Crystal  Space group  Method  Remark  Result
MoRe3O12  #123  DFT (PBE)  doubtful  density of electronic states g(E) within roughly 0.4 eV on either side of the Fermi level 0.203 states/eV per atom
PbNbBa2O6  #123  MACE-MPA-0 (machine-learned potential)  -  E_f -2.44 eV per atom